Computed values

| Crystal | Symmetry | Case | Functional | Result |
|---|---|---|---|---|
| ReO3-type ZrCaF$_6$ | - | - | DD-RSH-CAM | computed bandgap energy 14.4 eV |
| IrCu2Zn | I4/mmm | on the lattice of IrRh2Zn | DFT-r2SCAN | near-Fermi-level density of states (DOS, window half-width ≈ 0.2 eV) 0.587 states/eV per atom; Fermi velocity averaged over the Fermi surface 4.158 10⁵ m/s; Drude plasma energy ħω_p averaged over directions 4.710 eV; intraband plasma frequency ω$_p$ (E ∥ ab) 4.799 eV; intraband plasma frequency ω$_p$ (E ∥ c) 4.528 eV; direction-averaged ρλ 11.27 10⁻¹⁶ Ω m² |
| cubic intermetallic FeCoAl$_2$ | Fm-3m | at p = 15 GPa | HSE12 | near-Fermi-level density of states (DOS, window half-width ≈ 0.2 eV) 0.213 states/eV per atom; Fermi velocity averaged over the Fermi surface 8.814 10⁵ m/s |
| orthorhombic intermetallic V$_2$CrCo$_6$Al$_3$ | Immm | - | PBEsol+DMFT | computed bandgap energy 0.0 eV |
| L12 Co$_3$Ta | - | under biaxial strain of +2.4% in the (111) plane | EAM (force field) | lowest zone-centre optic mode frequency (negative when imaginary) 139.7 cm-1 |
| cubic intermetallic VRuCuZn | F-43m | - | DFT-PBEsol | lowest zone-centre optic mode frequency (negative when imaginary) 164.3 cm-1 |
| C15 Co$_2$Ti | Fd-3m | - | DFT (LDA) | computed bandgap energy 0.0 eV |
| trigonal In$_4$PAsSb$_2$ | P3m1 | - | PET-OMat-S (machine-learned potential) | bulk elastic modulus 42 GPa |